Computed values

cadmium-doped ZnS, hexagonal BN-like polymorph with planarity enforced, 16.7% cation-site doping, stress-free, one quasi-random Zn40Cd8S48 cell by HSE06 on r2SCAN+rVV10 geometries (remark: not checked against measurements) -> highest filled level relative to the wurtzite phase's (aligned at the anions) 0.03 eV, lowest empty level relative to the wurtzite phase's (aligned at the anions) -0.59 eV
layered hexagonal (held flat) Zn0.67Mg0.33O with Be on 4.17% of the cation sites, stress-free, one quasi-random Zn30Mg16Be2O48 cell by HSE06 on r2SCAN+rVV10 geometries (remark: not checked against measurements) -> highest filled level relative to the wurtzite phase's (aligned at the anions) 0.25 eV, lowest empty level relative to the wurtzite phase's (aligned at the anions) 0.10 eV
layered hexagonal (held flat) AlN with C on 4.17% of the anion sites and O on 4.17% of the anion sites, stress-free, Al48C2N44O2 cell by HSE06 on r2SCAN+rVV10 geometries (remark: not checked against measurements) -> highest filled level relative to the wurtzite phase's (aligned at the anions) 0.65 eV, lowest empty level relative to the wurtzite phase's (aligned at the anions) 0.39 eV
Mg+Ge co-substituted GaN in the zinc blende structure (cation site fractions: Mg 16.7%, Ge 16.7%), stress-free, one quasi-random Ga32Mg8Ge8N48 cell by HSE06 on r2SCAN+rVV10 geometries (remark: not checked against measurements) -> highest filled level relative to the wurtzite phase's (aligned at the anions) -0.36 eV, lowest empty level relative to the wurtzite phase's (aligned at the anions) -0.04 eV
rock-salt Al$_{0.75}$Sc$_{0.25}$N co-doped with 4.17 at.% Mg and 4.17 at.% Hf (cation basis), stress-free, one quasi-random Al32Sc12Hf2Mg2N48 cell by HSE06 on r2SCAN+rVV10 geometries (remark: not checked against measurements) -> highest filled level relative to the wurtzite phase's (aligned at the anions) 0.94 eV, lowest empty level relative to the wurtzite phase's (aligned at the anions) -0.66 eV